First-principles data

Compound  Symmetry  Case  Theory  Remark  Result
8H-carborundum  P6₃mc  phosphorus replacing silicon (P_Si) (site 3 of 4), 12.5% P  PBE  -  lattice constant a 3.096 Å; lattice constant c 20.03 Å; mean distance from the doped site to its 4 nearest neighbours 1.852 Å; change in volume per atom -0.969 %
Cr-Mn-Ga-Al compound Cr₃MnGaAl  P4mm  (110) face, 8.2 Å film  PET-OMat-S (machine-learned potential)  -  surface energy 1.99 J/m2
yttrium scandium indium phosphide Y₃Sc₂InP₆  P3m1  neutral yttrium-site vacancy (V_Y) (site 3 of 3), 48-atom cell, from the pure elements  r²SCAN  -  defect formation energy 6.63 eV
Mo₄Se₇S  -  neutral selenium-site vacancy (V_Se) (site 1 of 3) in a sheet, 36-atom cell, from the pure elements  r²SCAN  doubtful: it includes the strain energy of another functional's geometry  defect formation energy 2.40 eV